First-principles data

Compound & Symmetry & System & Functional & Remark & Surface binding energy per adsorbed Cl atom with respect to ½ Cl2 (negative if favourable, not ZPE-corrected) [eV] \\
\hline
hexagonal WC & P-6m2, #187 & substrate-free layer, 1.28 nm thick, parallel to the (0001) plane, 9 atomic layers, W-terminated on both sides, ordered Cl adlayer of 6.8 atoms/nm² on the top surface & r2SCAN & not checked against measurements; the adsorbed atoms are so close that they probably repel and overlap & -2.65 \\